Computed values

rhombohedral Li2TlSbBr6 (R-3) by HSE06 hybrid DFT -> computed direct band gap 3.00 eV, computed Eg^SOC 2.60 eV, computed SOC-corrected minimum direct gap 2.60 eV